Crystal & System & Theory & Remark & Quadrupole coupling C_Q of ⁷¹Ga [MHz] & Field-gradient asymmetry η \\
\hline
amorphous InGaZnO$_4$ with a low mass density of 4.75 g cm⁻³ & Ga atom (neighbours O at 1.81, 1.83, 1.86 and 1.94 Å; nearest metal Zn at 2.90 Å; 2.38 Å from the defect) at interstitial H (charge +1; as a hydroxyl; nearest metals Ga at 2.4 Å, Ga at 2.6 Å, Zn at 2.7 Å, Zn at 2.9 Å and In at 3.2 Å) & r²SCAN & such values missed their lab check; a learned potential made the glass & 20.8 & 0.22 \\